DFT results

## NiSi(010) (clean surface, Pnma indexing, b = shortest axis), surface Si atom (bonded to 4 Ni and Si, and to F of the adsorbate; 0.2 Å above the adsorbate-free surface's top heavy atom) beside reacted SiF2 (split into FSi (on Ni and Si) and F (on Si)), coverage 0.89 × 10¹⁴ cm⁻²
r2SCAN+rVV10 results
remark: the thin slab distorts; the surface is metastable, as it has a lower form; other products may be lower
shortest bond length Si-Ni: 2.23 Å
longest bond length Si-Ni: 2.47 Å
bond length Si-Si: 2.52 Å
bond length Si-F (to the adsorbate): 1.61 Å